Computed values

Si5GeP8 (space group Pm); PET-OMAD-S (machine-learned potential); energy of formation: 0.02 eV per atom
cubic BaNbO₃; PBE; energy of formation: -2.84 eV per atom
InGaAl₂P₄ (space group P3m1); PBE+D3(BJ); energy of formation: -0.41 eV per atom
P₂OTe₂ (space group P4/nmm); PBE+D3(BJ); energy of formation: 0.03 eV per atom